DFT results

formula & case & method & remark & net Bader charge of the indium atom in the ground state [e] & net Bader charge of the core-ionized indium atom, core-hole charge included [e] & difference between the highest and lowest initial-state In 3d5/2 shifts of like atoms [eV] \\
\hline
hydroxylated cubic bixbyite In$_2$O$_3$(111) (3.4 bridging OH/nm²) & surface In atom (bonded to 5 O, and to O of the adsorbate; 1.4 Å below the adsorbate-free surface's top heavy atom; one of 2 alike) beside the adsorbed product of the step OH* + HCOOH → O2CH* + H2O, coverage 0.56 per nm² & r²SCAN on r²SCAN+rVV10 geometries & the product may have lower forms & 1.97 & 2.41 & 0.22 \\